{"formula": "Mg₄In₄Ga", "sg": "I4/mmm, tetragonal", "xc": "r2SCAN", "mean Bader effective charge QB of Mg [e]": 1.07, "mean Bader effective charge QB of In [e]": -0.90, "mean Bader effective charge QB of Ga [e]": -0.67}
{"formula": "ScAgAl", "sg": "P6̄m2, hexagonal", "xc": "r2SCAN", "mean Bader effective charge QB of Sc [e]": 1.50, "mean Bader effective charge QB of Ag [e]": -1.77, "mean Bader effective charge QB of Al [e]": 0.27}
{"formula": "WNi3Pt4", "sg": "I4/mmm", "xc": "r2SCAN", "mean Bader effective charge QB of W [e]": 1.36, "mean Bader effective charge QB of Ni [e]": 0.28, "mean Bader effective charge QB of Pt [e]": -0.55}
{"formula": "Sr₃Ag₈In₃", "sg": "Immm, orthorhombic", "xc": "r2SCAN", "mean Bader effective charge QB of Sr [e]": 1.40, "mean Bader effective charge QB of Ag [e]": -0.51, "mean Bader effective charge QB of In [e]": -0.03}
{"formula": "C11H12NO5P", "sg": "P21", "xc": "r²SCAN+rVV10", "mean Bader effective charge QB of C [e]": 0.41, "mean Bader effective charge QB of H [e]": 0.07, "mean Bader effective charge QB of P [e]": 2.36, "mean Bader effective charge QB of O [e]": -1.28, "mean Bader effective charge QB of N [e]": -1.28}
{"formula": "EuBi₂", "sg": "Cmcm, orthorhombic", "xc": "r²SCAN+rVV10", "mean Bader effective charge QB of Eu [e]": 1.25, "mean Bader effective charge QB of Bi [e]": -0.63}
{"formula": "α-Zr(SO₄)₂", "xc": "r2SCAN", "mean Bader effective charge QB of Zr [e]": 2.87, "mean Bader effective charge QB of S [e]": 4.16, "mean Bader effective charge QB of O [e]": -1.40}
{"formula": "MgZrRhZn", "sg": "F-43m", "xc": "r2SCAN", "mean Bader effective charge QB of Mg [e]": 1.57, "mean Bader effective charge QB of Zr [e]": 1.46, "mean Bader effective charge QB of Rh [e]": -2.12, "mean Bader effective charge QB of Zn [e]": -0.91}
{"formula": "CsCl₄", "sg": "P2₁/c, monoclinic", "xc": "r²SCAN+rVV10", "mean Bader effective charge QB of Cs [e]": 0.88, "mean Bader effective charge QB of Cl [e]": -0.22}
{"formula": "LaSc₂Mg", "sg": "Immm, orthorhombic", "xc": "r2SCAN", "mean Bader effective charge QB of La [e]": 0.32, "mean Bader effective charge QB of Sc [e]": 0.19, "mean Bader effective charge QB of Mg [e]": -0.70}
{"formula": "Co₇Ir₃", "sg": "Amm2, orthorhombic", "xc": "r2SCAN", "mean Bader effective charge QB of Co [e]": 0.25, "mean Bader effective charge QB of Ir [e]": -0.58}
{"formula": "RbPbClF2", "sg": "Cmcm", "xc": "r2SCAN", "mean Bader effective charge QB of Rb [e]": 0.88, "mean Bader effective charge QB of Pb [e]": 1.52, "mean Bader effective charge QB of Cl [e]": -0.82, "mean Bader effective charge QB of F [e]": -0.79}
{"formula": "Pd₂In₂Al", "sg": "P3̄m1, trigonal", "xc": "r2SCAN", "mean Bader effective charge QB of Pd [e]": -1.24, "mean Bader effective charge QB of In [e]": 0.45, "mean Bader effective charge QB of Al [e]": 1.58}
{"formula": "BaZnTiF₇", "sg": "P2₁/c, monoclinic", "xc": "r²SCAN+U", "mean Bader effective charge QB of Ba [e]": 1.77, "mean Bader effective charge QB of Zn [e]": 1.51, "mean Bader effective charge QB of Ti [e]": 2.20, "mean Bader effective charge QB of F [e]": -0.78}
{"formula": "LaAl₁₁", "sg": "I4₁/amd, tetragonal", "xc": "r2SCAN", "mean Bader effective charge QB of La [e]": 1.39, "mean Bader effective charge QB of Al [e]": -0.13}
{"formula": "Ba₂Ga₇Ge", "sg": "P4̄m2, tetragonal", "xc": "r2SCAN", "mean Bader effective charge QB of Ba [e]": 1.23, "mean Bader effective charge QB of Ga [e]": -0.27, "mean Bader effective charge QB of Ge [e]": -0.54}